| Formula | Case | Theory | Remark | log10 of the ratio of the uptake rate on Ru(0001) to that on Ta2O5 at 150 °C |
|---|---|---|---|---|
| clean Ru(0001) compared with amorphous Ta2O5 with an OH density of 4.7 nm⁻² | initial uptake of bis(ethylcyclopentadienyl)ruthenium after the inhibitor acetylacetone (enol) (100 Pa; a full layer wherever it stays), precursor at 10 Pa | transition-state theory on optB88-vdW//r2SCAN+rVV10 (no better than guessing on published processes) | r2SCAN+rVV10 missed its lab check on sticking probabilities; first steps on ideal surfaces, not a film's selectivity; one patch of a glass that a learned potential made; the slab has a lower form; this approach missed its lab check on selectivity; uptake on Ru(0001) is rough | 11.7 |